- eta2-CuAl, +3% biaxial strain parallel to (001): r2SCAN+D4 mean density of states in a window of roughly ±0.2 eV centred on E_F 0.198 states/eV per atom
- W7Mo (C2/m), +0.5% biaxial strain in the (001) plane: PBE mean density of states in a window of roughly ±0.2 eV centred on E_F 0.494 states/eV per atom, total energy per atom referenced to zero strain 1.175 meV/atom, mean biaxial stress (tension positive) 2.545 GPa
- Cu2AgNi (#119), ε_[110] = -2.4%, uniaxial: r2SCAN mean density of states in a window of roughly ±0.2 eV centred on E_F 0.445 states/eV per atom, mean Fermi speed 6.176 10⁵ m/s, total energy per atom referenced to zero strain 3.677 meV/atom, uniaxial tensile stress (negative in compression) -3.998 GPa
- tantalum(IV) selenide (#166), at the lattice parameters of TaS2: vdW-DF2 mean density of states in a window of roughly ±0.2 eV centred on E_F 0.578 states/eV per atom, mean Fermi speed 4.648 10⁵ m/s
- TiNbSi4 (#22), under an applied pressure of 2.5 GPa: LDA mean density of states in a window of roughly ±0.2 eV centred on E_F 0.259 states/eV per atom
- V (Im-3m): revPBE mean density of states in a window of roughly ±0.2 eV centred on E_F 1.818 states/eV per atom, mean Fermi speed 3.818 10⁵ m/s, C11 250.4 GPa, C12 135.9 GPa; vs measured: C11 228 GPa (cubic, single crystal, 293 K), C12 119 GPa (single crystal, 300 K)
- rhombohedral elemental antimony, +0.75% biaxial strain parallel to (11-20): PBEsol (remark: doubtful: the k-mesh, or the interpolation on it, may be too coarse) mean density of states in a window of roughly ±0.2 eV centred on E_F 0.071 states/eV per atom
- Sr2AuCrO4 (P4/mmm): r2SCAN (remark: not the ground state; doubtful) mean density of states in a window of roughly ±0.2 eV centred on E_F 0.090 states/eV per atom, electron spin polarization in an energy window around E_F 48.09 %
- In4PAsSb2 (#8), (001) biaxial strain, ε_∥ = +3%, ε_⊥ = 0: PBEsol (remark: doubtful) mean density of states in a window of roughly ±0.2 eV centred on E_F 0.048 states/eV per atom
- CuHgO (#67), at the lattice parameters of InCuO: PBEsol mean density of states in a window of roughly ±0.2 eV centred on E_F 0.382 states/eV per atom
- PtFe2 (#164): PBEsol mean density of states in a window of roughly ±0.2 eV centred on E_F 1.112 states/eV per atom, mean Fermi speed 2.790 10⁵ m/s, electron spin polarization in an energy window around E_F -68.70 %, maximum site-projected spin moment 2.737 μ_B
- MnCdO2 (#166), +2.25% biaxial strain parallel to (0001): LAK (remark: not the ground state; doubtful) mean density of states in a window of roughly ±0.2 eV centred on E_F 0.046 states/eV per atom, electron spin polarization in an energy window around E_F 90.02 %
- NiPdPt2Co2 (#12), under an applied pressure of 3 GPa: PBE mean density of states in a window of roughly ±0.2 eV centred on E_F 1.075 states/eV per atom, electron spin polarization in an energy window around E_F -58.84 %, maximum site-projected spin moment 1.918 μ_B
- MnP-type chromium(III) phosphide: r2SCAN mean density of states in a window of roughly ±0.2 eV centred on E_F 0.736 states/eV per atom
- ZrW2TiSi4 (Pmm2), +1% biaxial strain in the (100) plane: r2SCAN mean density of states in a window of roughly ±0.2 eV centred on E_F 0.391 states/eV per atom
- MoWNb2 (#25): RPBE mean density of states in a window of roughly ±0.2 eV centred on E_F 0.627 states/eV per atom
- Au3PtCo2Fe2 (#99): PBEsol mean density of states in a window of roughly ±0.2 eV centred on E_F 0.614 states/eV per atom, electron spin polarization in an energy window around E_F -51.90 %, maximum site-projected spin moment 3.025 μ_B
- SnMn6Ge (#123), ε_[100] = +1%, uniaxial: PBE (remark: not the ground state) mean density of states in a window of roughly ±0.2 eV centred on E_F 1.039 states/eV per atom, electron spin polarization in an energy window around E_F -3.17 %, maximum site-projected spin moment 2.206 μ_B, total energy per atom referenced to zero strain 0.464 meV/atom, uniaxial tensile stress (negative in compression) 1.489 GPa
- Au3In3N2Sb2 (P4mm), at 0.5 GPa: PBEsol mean density of states in a window of roughly ±0.2 eV centred on E_F 0.414 states/eV per atom
- GaV2N MAX phase, ε_[0001] = +1%, uniaxial: PBE mean density of states in a window of roughly ±0.2 eV centred on E_F 0.792 states/eV per atom, total energy per atom referenced to zero strain 0.798 meV/atom, uniaxial tensile stress (negative in compression) 1.906 GPa
- CrRuCl3Br3 (R3): r2SCAN+rVV10 mean density of states in a window of roughly ±0.2 eV centred on E_F 0.645 states/eV per atom, electron spin polarization in an energy window around E_F 99.91 %, maximum site-projected spin moment 2.964 μ_B
- PbTaS2 (#194), -1.6% biaxial strain parallel to (0001): PBEsol (remark: doubtful) mean density of states in a window of roughly ±0.2 eV centred on E_F 0.362 states/eV per atom
- InAu2 (#194): TPSS mean density of states in a window of roughly ±0.2 eV centred on E_F 0.255 states/eV per atom
- Co3Ni3Cd2C2 (P4mm), +0.5% biaxial strain in the (110) plane: PBE mean density of states in a window of roughly ±0.2 eV centred on E_F 0.786 states/eV per atom, electron spin polarization in an energy window around E_F 12.22 %, maximum site-projected spin moment 0.380 μ_B, total energy per atom referenced to zero strain 0.500 meV/atom, mean biaxial stress (tension positive) 1.466 GPa
- ZrSi3CGe3 (#25): LDA mean density of states in a window of roughly ±0.2 eV centred on E_F 0.173 states/eV per atom
- TiHfN2 (#123): r2SCAN+rVV10 mean density of states in a window of roughly ±0.2 eV centred on E_F 0.404 states/eV per atom, mean Fermi speed 7.446 10⁵ m/s
- PdTiSi2 (#26), +1% biaxial strain parallel to (100): RPBE mean density of states in a window of roughly ±0.2 eV centred on E_F 0.416 states/eV per atom
- ZnCuO2 (#156): PBEsol mean density of states in a window of roughly ±0.2 eV centred on E_F 0.642 states/eV per atom, mean Fermi speed 2.207 10⁵ m/s
- ZnCu4 (#187), +5.4% shear deformation between [0001] and [11-20]: PBE mean density of states in a window of roughly ±0.2 eV centred on E_F 0.298 states/eV per atom, total energy per atom referenced to zero strain 2.981 meV/atom, τ 1.719 GPa
- MnFePtNi (Cmmm), at 4.5 GPa: r2SCAN mean density of states in a window of roughly ±0.2 eV centred on E_F 0.739 states/eV per atom, electron spin polarization in an energy window around E_F -5.75 %, maximum site-projected spin moment 2.994 μ_B
- NbHf2N2 (#160): RPBE (remark: doubtful: the average over energy may be far from the value at the Fermi level itself, and can even change the other way) mean density of states in a window of roughly ±0.2 eV centred on E_F 0.373 states/eV per atom
- Al2Zn2Na (#139): LDA mean density of states in a window of roughly ±0.2 eV centred on E_F 0.339 states/eV per atom